PBE0-D3(BJ) run on gas-phase reaction YCp3 + HF → YCp2F + CpH (remark: not checked against measurements) finished: reaction enthalpy at 298 K = -37.6 kJ/mol, reaction entropy at 298 K and 1 bar = 74 J/(mol K)
ωB97M-V//PBE0-D3(BJ) run on gas-phase reaction RuCp(dmpd) + NH3 → Ru(dmpd)(NH2) + CpH, dmpd: 2,4-dimethylpentadienyl (remark: not checked against measurements) finished: reaction enthalpy at 298 K = 244.4 kJ/mol, Gibbs energy of reaction at 298 K and 1 bar = 233 kJ/mol, Gibbs energy of reaction at 500 K and 1 bar = 225 kJ/mol, Gibbs energy of reaction at 700 K and 1 bar = 217 kJ/mol
ωB97M(2)//PBE0-D3(BJ) run on the gas-phase reaction AlH2(NEt2) → AlH + HNEt2 (remark: not checked against measurements) finished: reaction enthalpy at 298 K = 204.8 kJ/mol
ωB97M-V//PBE0-D3(BJ) run on gas-phase reaction BH2Ph → BH + C6H6 (remark: not checked against measurements) finished: reaction enthalpy at 298 K = 378.7 kJ/mol, Gibbs energy of reaction at 298 K and 1 bar = 341 kJ/mol, Gibbs energy of reaction at 500 K and 1 bar = 315 kJ/mol, Gibbs energy of reaction at 700 K and 1 bar = 290 kJ/mol
PBE0-D3(BJ)//ωB97X-D3(BJ) run on vapor-phase oxidative addition (OA) step Ni(CO)3 + CH3OH → NiH(CH3O)(CO)3 (remark: the same calculation in ωB97M-V missed its lab check on transition metals' reaction enthalpies; the path may end in a higher isomer of the product) finished: reaction enthalpy at 298 K = 132.7 kJ/mol
CCSD(T)//ωB97X-D3(BJ) run on ligand redistribution SiH2Cl2(g) + Al(CH3)3(g) → SiHCl2CH3(g) + AlH(CH3)2(g) (remark: not checked against measurements) finished: reaction enthalpy at 298 K = -13.9 kJ/mol
r2SCAN-D4//ωB97X-D3(BJ) run on the gas-phase oxidative addition IrCp + H2 → IrH2Cp (remark: the same calculation in ωB97M-V missed its lab check on transition metals' reaction enthalpies; strong spin-orbit coupling is left out) finished: reaction enthalpy at 298 K = -258.4 kJ/mol
r2SCAN-D4//ωB97X-D3(BJ) run on gas-phase silylation Ir(acac)(CO)2 + Si2H6 → Ir(SiH3)(CO)2 + SiH3OC(CH3)(CHC(CH3)(O)), acac: acetylacetonate (remark: not checked against measurements) finished: reaction enthalpy at 298 K = 102.2 kJ/mol
ωB97M(2)//PBE0-D3(BJ) run on the gas-phase reaction CH3CH2OH → C2H4 + H2O (remark: not checked against measurements) finished: reaction enthalpy at 298 K = 52.5 kJ/mol
r2SCAN-D4//PBE0-D3(BJ) run on gas-phase reaction CH3F → CH3 + F (remark: not checked against measurements) finished: reaction enthalpy at 298 K = 441.7 kJ/mol
CCSD(T)//PBE0-D3(BJ) run on gas-phase reaction Sc(Me-amd)Cp2 → ScCp2 + Me-amd, Me-amd: N,N'-dimethylacetamidinate (remark: not checked against measurements; the program warned about an electronic state) finished: reaction enthalpy at 298 K = 479.1 kJ/mol
r2SCAN-D4//PBE0-D3(BJ) run on gas-phase reaction Al(CH3O)Cl2 → Al(CH3O)Cl + Cl (remark: not checked against measurements) finished: reaction enthalpy at 298 K = 480.4 kJ/mol
CCSD(T)//PBE0-D3(BJ) run on gas-phase reaction NbI5 → NbI4 + I (remark: not checked against measurements) finished: reaction enthalpy at 298 K = 131.1 kJ/mol
CCSD(T)//ωB97X-D3(BJ) run on the gas-phase reaction H2O + cyclo[NHSiH2NHSiH2] → NH2SiH2NHSiH2OH, second reactant: a molecular model of a silazane ring of two Si; surface modeled: silicon nitride (remark: not checked against measurements; a structure keeps a stray imaginary mode) finished: reaction enthalpy at 298 K = -133.7 kJ/mol
ωB97M(2)//PBE0-D3(BJ) run on the gas-phase reaction Mo(OMe)4 → MoH(OMe)3 + HCHO (remark: not checked against measurements; a ground state's spin is unsure) finished: reaction enthalpy at 298 K = 156.8 kJ/mol
r2SCAN-D4//PBE0-D3(BJ) run on gas-phase reaction Ir(CH2CHCH2)(CO)3 → Ir(CH2CHCH2)(CO)2 + CO (remark: not checked against measurements) finished: reaction enthalpy at 298 K = 92.9 kJ/mol
PBE0-D3(BJ) run on gas-phase reaction CH3C(CH3)NCCH → CH3CNCCH + CH3 (remark: not checked against measurements) finished: reaction enthalpy at 298 K = 384.0 kJ/mol, reaction entropy at 298 K and 1 bar = 168 J/(mol K)
rev-vdW-DF2//PBE0-D3(BJ) run on the gas-phase reaction NO → N + O (remark: not checked against measurements) finished: reaction enthalpy at 298 K = 694.2 kJ/mol
PW6B95-D3(BJ)//ωB97X-D3(BJ) run on ligand redistribution BBr3(g) + AlH(CH3)2(g) → BHBr2(g) + Al(CH3)2Br(g) (remark: not checked against measurements) finished: reaction enthalpy at 298 K = -109.2 kJ/mol
CCSD(T)//PBE0-D3(BJ) run on gas-phase reaction Zr(NMe2)3(StBu) → Zr(NMe2)3(SH) + Me2C=CH2 (remark: not checked against measurements) finished: reaction enthalpy at 298 K = 66.1 kJ/mol
ωB97M(2)//PBE0-D3(BJ) run on the gas-phase reaction SiH3(NsBu2) + HF → SiH2F(NsBu2) + H2 finished: reaction enthalpy at 298 K = -145.1 kJ/mol
PW6B95-D3(BJ)//ωB97X-D3(BJ) run on reaction of SiH2Cl2 with (CH3)3CNH2 to form SiHCl2NHC(CH3)3 and H2 in the gas phase finished: reaction enthalpy at 298 K = -67.6 kJ/mol
ωB97M(2)//PBE0-D3(BJ) run on gas-phase reaction Al(OiPr)3 → Al(OH)(OiPr)2 + propene (remark: not checked against measurements) finished: reaction enthalpy at 298 K = 59.3 kJ/mol
CCSD(T)//PBE0-D3(BJ) run on the gas-phase reaction Al(N(CH3)2)(CH3)2 → Al(CH3N)(CH3)2 + CH3 (remark: not checked against measurements) finished: reaction enthalpy at 298 K = 365.3 kJ/mol
r2SCAN-D4//ωB97X-D3(BJ) run on the gas-phase protolysis Ru(EtCp)(dmpd) + HCl → Ru(dmpd)Cl + EtCpH, EtCpH: 1-ethylcyclopentadiene, dmpd: 2,4-dimethylpentadienyl (remark: the same calculation in ωB97M-V missed its lab check on transition metals' reaction enthalpies) finished: reaction enthalpy at 298 K = 133.2 kJ/mol
optB88-vdW//PBE0-D3(BJ) run on the gas-phase reaction SiF3CH3 → SiF2CH2 + HF (remark: not checked against measurements) finished: reaction enthalpy at 298 K = 416.6 kJ/mol
RPBE//PBE0-D3(BJ) run on the gas-phase reaction Al(iPr-amd)(C2H5)2 → Al(CH3CH(CH3)NC(CH3)NCHCH3)(C2H5)2 + CH3, iPr-amd: N,N'-diisopropylacetamidinate (remark: not checked against measurements) finished: reaction enthalpy at 298 K = 258.3 kJ/mol
ωB97M(2)//PBE0-D3(BJ) run on gas-phase reaction PH2(iBu) → PH3 + Me2C=CH2 (remark: not checked against measurements) finished: reaction enthalpy at 298 K = 80.3 kJ/mol
ωB97M(2)//PBE0-D3(BJ) run on the gas-phase reaction Cu(OtBu) → Cu(OH) + Me2C=CH2 (remark: not checked against measurements) finished: reaction enthalpy at 298 K = 64.0 kJ/mol
r2SCAN-D4//PBE0-D3(BJ) run on gas-phase reaction InH2(SMe) → InH + MeSH (remark: not checked against measurements) finished: reaction enthalpy at 298 K = 101.3 kJ/mol
CCSD(T)//PBE0-D3(BJ) run on gas-phase reaction WCp2H2 → WCp2 + H2 (remark: not checked against measurements; spin-orbit coupling is treated only roughly) finished: reaction enthalpy at 298 K = 183.1 kJ/mol
r2SCAN-D4//ωB97X-D3(BJ) run on gas-phase abstraction Ni(tmeda)Cl2 + CH3 → Ni(CH3N(CH2)CH2CH2N(CH3)CH3)Cl2 + CH4, tmeda: tetramethylethylenediamine (remark: the same calculation in ωB97M-V missed its lab check on transition metals' reaction enthalpies; spin-contaminated) finished: reaction enthalpy at 298 K = -112.2 kJ/mol